Calculated properties

1. filled β-Mn-type Pd2Mo3N, (111)-oriented surface, Mo3N termination above Pd: r2SCAN work function 4.16 eV
2. Ni4Co3 (I4/mmm, No. 139), (001)-oriented surface, Ni termination above Co and Co: r2SCAN work function 4.66 eV